Computed values

rhombohedral V2FeP3 [#167]
functional: r2SCAN
energy of formation: -0.63 eV per atom

monoclinic CsMnTe2 [#15]
functional: PBE
largest atomic moment: 3.36 μB
magnetisation: 0.00 T
lead of parallel spins over the best other order: -85.4 meV per magnetic atom

RbCa2InBr6 [Amm2]
functional: r2SCAN
electronic permittivity by r2SCAN: 3.46

Th3Pd5-type Y3Si5
functional: PBE
shear modulus: 65 GPa
Young's modulus: 153 GPa